Calculated properties

According to DFT (r2SCAN), CsBa4Nb13O22 in No. 107 has a ρ_calc of 6.69 g/cm^3, a formation energy with respect to competing phases of 30 meV/atom, an atomization energy per atom of 6.56 eV atom⁻¹ and a density of states at the Fermi level of 0.20 per eV per atom. According to r²SCAN+rVV10, C6Cl6 in P21/c has a ρ_calc of 2.20 g/cm^3, a formation energy with respect to competing phases of 70 meV/atom and an atomization energy per atom of 4.64 eV atom⁻¹. At the DFT (r2SCAN) level, Ba7Ta16TcO48 in No. 8 shows a ρ_calc of 7.01 g/cm^3, a formation energy with respect to competing phases of 58 meV/atom and an atomization energy per atom of 7.10 eV atom⁻¹. According to DFT (r2SCAN), CsSc4FeOsTe2 in P4/mmm has a ρ_calc of 5.57 g/cm^3, a formation energy with respect to competing phases of 17 meV/atom, an atomization energy per atom of 4.62 eV atom⁻¹ and a density of states at the Fermi level of 0.39 per eV per atom. At the DFT (r2SCAN) level, PaPt3 in No. 221 shows a ρ_calc of 18.73 g/cm^3, a formation energy with respect to competing phases of 176 meV/atom, an atomization energy per atom of 6.77 eV atom⁻¹ and a density of states at the Fermi level of 1.45 per eV per atom. At the DFT (r2SCAN) level, BaScSiO4F in No. 15 shows a ρ_calc of 4.32 g/cm^3, a formation energy with respect to competing phases of 62 meV/atom and an atomization energy per atom of 6.40 eV atom⁻¹. At the r²SCAN+rVV10 level, Na12(CN2)5 in No. 12 shows a ρ_calc of 2.05 g/cm^3, a formation energy with respect to competing phases of 51 meV/atom and an atomization energy per atom of 4.22 eV atom⁻¹. At the DFT-PBEsol level, SrRh3O6 in No. 11 shows a ρ_calc of 5.97 g/cm^3, a formation energy with respect to competing phases of 36 meV/atom and a density of states at the Fermi level of 0.47 per eV per atom. At the DFT (r2SCAN) level, CsMgBi in No. 194 shows a ρ_calc of 4.66 g/cm^3, a formation energy with respect to competing phases of 118 meV/atom and an atomization energy per atom of 2.07 eV atom⁻¹. At the DFT (r2SCAN) level, NaW2N3 in No. 194 shows a ρ_calc of 11.36 g/cm^3, an atomization energy per atom of 5.89 eV atom⁻¹ and a density of states at the Fermi level of 0.138 per eV per atom. At the DFT (r2SCAN) level, CaPbZnGa2GeO8 in No. 7 shows a ρ_calc of 5.64 g/cm^3, a formation energy with respect to competing phases of 62 meV/atom and an atomization energy per atom of 4.77 eV atom⁻¹. According to DFT (r2SCAN), yttrium hydride oxide in No. 62 has a ρ_calc of 4.69 g/cm^3, a formation energy with respect to competing phases of -29 meV/atom and an atomization energy per atom of 5.59 eV atom⁻¹.